Calculated properties

| Crystal | Theory | Remark | Ti-H distance in the transition state (breaking bond) [Å] | H-H distance in the transition state (forming bond) [Å] | Magnitude of the transition state's imaginary frequency (rigid slab) [cm-1] | Net Bader charge on the adsorbate in the transition state [e] | Zero-point correction to the forward barrier [eV] |
|---|---|---|---|---|---|---|---|
| reaction of adsorbed TiHF₃ with adsorbed H to give adsorbed TiF₃ and adsorbed H₂ on Al-terminated γ-TiAl(110) | rev-vdW-DF2 | the saddle is only one stage's, and another may be higher; DFT didn't follow the whole path | 1.74 | 1.25 | 566 | -1.88 | -0.07 |